Compound, Symmetry, Case, Functional, Remark, Result
HfZrTiN3, P2/m, "neutral Ti vacancy (site 1 of 2), 24-atom cell, from the pure elements", DFT-LDA, doubtful: it includes the strain energy of another functional's geometry, formation energy 4.3 eV
Hf3 O1, "P6₃22, No. 182", "(112̄0) slab, 11.0 Å film", r2SCAN+D3(BJ), doubtful: it includes the strain energy of another functional's geometry, surface energy 2.9 J/m²